First-principles data

crystal	space group	method	result
Pt4Ni2Fe3	C2/m, #12	r2SCAN	second-order elastic constant C44 127 GPa; second-order elastic constant C55 70.5 GPa; second-order elastic constant C66 98.3 GPa; second-order elastic constant C15 34.7 GPa; second-order elastic constant C25 9.2 GPa; second-order elastic constant C35 -19.6 GPa
CrIn2F6	P-1, #2	r2SCAN+U	second-order elastic constant C45 2.3 GPa; second-order elastic constant C46 1.7 GPa; second-order elastic constant C56 -0.2 GPa
CrN	I41md, #109	r2SCAN	second-order elastic constant C11 643 GPa; second-order elastic constant C12 25.5 GPa; second-order elastic constant C13 56.4 GPa; second-order elastic constant C33 512 GPa; second-order elastic constant C44 182 GPa; second-order elastic constant C66 168 GPa
CuNiF6	R-3	r2SCAN+U	second-order elastic constant C11 90.8 GPa; second-order elastic constant C12 -10.5 GPa; second-order elastic constant C13 41.2 GPa; second-order elastic constant C33 134 GPa; second-order elastic constant C44 69.8 GPa; second-order elastic constant C14 -30.4 GPa